Simulation summary

0°-aligned GaS bilayer with one layer shifting laterally from AbbA BccB to AbbA CaaC registry, 8 GPa out-of-plane compression, bottom-to-top site notation, anions capitalized; HSE06-D3(BJ) on r2SCAN+rVV10 geometries (remark: not checked against measurements); change in the electrostatic potential jump, upper minus lower vacuum: 56.4 mV; switchable P_2D (half the absolute change in vertical dipole per area): 0.250 pC/m
zinc-blende GaSb, vanadium replacing Ga, total magnetization (μB): 2 for q = 0, 3 for q = -1; HISS (remark: such values missed their lab check); reorganization energy in charge state 0, from the optimized geometry of charge state -1: 0.13 eV; Huang–Rhys factor in charge state 0, starting from the geometry of charge state -1: 13; ħω_eff, charge state q = 0, along the 0/-1 configuration coordinate: 10 meV; reorganization energy in charge state -1, from the optimized geometry of charge state 0: 0.13 eV; Huang–Rhys factor in charge state -1, starting from the geometry of charge state 0: 12; ħω_eff, charge state q = -1, along the 0/-1 configuration coordinate: 10 meV
reaction (Cp)* → cyclo[CCHCHCHCH]* + H* on Sc/Si-terminated ScSi(010) (axes c < a < b); r2SCAN+rVV10//rev-vdW-DF2 (remark: not checked against measurements); reaction energy with each species adsorbed separately: 0.42 eV
amorphous In-Ga-Zn oxide (In:Ga:Zn = 2:1:2), O atom (bonded to 2 In and 1 Zn; 2.52 Å from the defect) at an O vacancy holding one H (charge -1; as H on metal; the missing O was bonded to 3 In and 1 Ga; nearest metals Ga at 1.8 Å, In at 2.2 Å, In at 2.4 Å, In at 2.5 Å and Ga at 3.4 Å); r2SCAN (remark: such values missed their lab check; a learned potential made the glass; it may ionize in a larger cell; metals trap two of the electrons, and in HSE06 such forms are almost never as stable as charge +1); ¹⁷O NMR quadrupolar coupling parameter C_Q: 4.36 MHz; η (EFG): 0.07
gaseous In(NHMe), name: (methylamido)indium; G0W0@ωB97X-D3(BJ)//ωB97X-D3(BJ); E<sub>B</sub> of occupied level 1 (numbered from the HOMO, degenerate levels grouped): 8.1 eV
pristine Mo(110) slab, band of the antisymmetric deformation of CH3 bonded to three Mo (the higher in wavenumber of 2 such; one mode per cell) at the reacting site after the step GaMe3 → GaMe2* + Me*, supercell cross-section 1.1 nm²; r2SCAN+rVV10 (remark: such values missed their lab check in r2SCAN+rVV10; the product may have lower forms); harmonic frequency: 1349 cm⁻¹; harmonic wavenumber ν̃ of the deuterated analogue (D instead of H): 976 cm⁻¹
otherwise H-passivated Ge(001)-2×1 surface, reaction SiH2Cl2(g) → SiH2Cl* + Cl* (dissociative adsorption; SiH2Cl goes to the Ge atom and Cl to the B atom) at the two atoms of one dimer (bare Ge and bare B), periodic surface cell, 2.56 nm²; r2SCAN+rVV10 (remark: not checked against measurements; its electronic state is in doubt); energy of reaction, from isolated reactants to product: -1.19 eV
(10-10) LaCl<sub>3</sub> surface, reaction La(dmae)* + 2 Cl* → La vacancy + LaCl2(dmae)(g) (dmae = 2-dimethylaminoethoxide) at a top La atom (originally bonded to 8 Cl), 1.96 nm^2 surface supercell; r2SCAN+rVV10 (remark: not checked against measurements); energy cost of releasing the etch product from the surface into the gas phase: 4.85 eV